{"compound": "anatase titania", "space_group": "No. 141", "system": "Fe_Ti defect, charge +1, spin 3/2, about D2d symmetry, nucleus: Ti with 6 O at 1.91 to 2.01 Å, 3.8 Å from the atom with the most spin, mean of 4 alike", "method": "r²SCAN on HSE06 geometries", "remark": "hardly checked against measurements for such a metal; a lower, rearranged state exists; in a test radical the isotropic part was over 25% off the all-electron value", "⁴⁷Ti isotropic hyperfine coupling constant [MHz]": -0.52, "⁴⁷Ti anisotropic hyperfine coupling b (A∥ = a + 2b) [MHz]": -0.14}